DFT results

Q: What does r2SCAN give for Ca3Ga4O9 in Cmm2, No. 35?
A: The ∂E_g/∂p is 29.5 meV/GPa, the calculated derivative of the band gap with respect to ln V is -3.05 eV, the calculated V(∂E_g^dir/∂V) is -3.05 eV and the B is 103 GPa.

Task: estimate the r²SCAN+rVV10 result for GeH3Cl in Cmc21.
Answer: ∂E_g/∂p -93.1 meV/GPa, calculated derivative of the band gap with respect to ln V 0.82 eV, calculated V(∂E_g^dir/∂V) 0.77 eV and B 8.8 GPa

Q: What does r²SCAN+rVV10 give for palladium dioxide in R-3m, No. 166?
A: The ∂E_g/∂p is -4.6 meV/GPa, the calculated derivative of the band gap with respect to ln V is 0.26 eV, the calculated V(∂E_g^dir/∂V) is 0.67 eV and the B is 55.7 GPa.

Q: What does r²SCAN+rVV10 give for Mg5Te4Se in P3m1?
A: The ∂E_g/∂p is 37.4 meV/GPa, the calculated derivative of the band gap with respect to ln V is -1.50 eV, the calculated V(∂E_g^dir/∂V) is -1.50 eV and the B is 40.1 GPa.

Q: What does r²SCAN+U give for Mg2CoWO6 in P2_1/c, No. 14?
A: The ∂E_g/∂p is -20.2 meV/GPa, the calculated derivative of the band gap with respect to ln V is 3.07 eV, the calculated V(∂E_g^dir/∂V) is 3.28 eV, the volume dependence of the magnetic moment, ∂ln m/∂ln V is 0.03 and the B is 152 GPa.

Task: estimate the r²SCAN+rVV10 result for Cs2Ni3Se4 in Fmmm.
Answer: ∂E_g/∂p 2.2 meV/GPa, calculated derivative of the band gap with respect to ln V -0.05 eV, calculated V(∂E_g^dir/∂V) 0.11 eV and B 23.6 GPa

Q: What does r2SCAN give for CrSn3(PO4)6 in R3?
A: The ∂E_g/∂p is 17.2 meV/GPa, the calculated derivative of the band gap with respect to ln V is -1.05 eV, the calculated V(∂E_g^dir/∂V) is -0.92 eV and the B is 60.8 GPa.

Q: What does r²SCAN+U give for Ca2AlMoO6 in P2_1/c, No. 14?
A: The ∂E_g/∂p is -6.9 meV/GPa, the calculated derivative of the band gap with respect to ln V is 1.30 eV, the calculated V(∂E_g^dir/∂V) is 0.41 eV, the volume dependence of the magnetic moment, ∂ln m/∂ln V is 0.29 and the B is 188 GPa.